a-InGaZnO4 obtained at a quenching rate of 3 K ps⁻¹, Zn atom (bonded to 4 O at 1.97 to 2.03 Å), quenched structure 5, no defects; LAK on r2SCAN geometries (remark: such values missed their lab check; a learned potential made the glass); quadrupole coupling C_Q of ⁶⁷Zn 28.5 MHz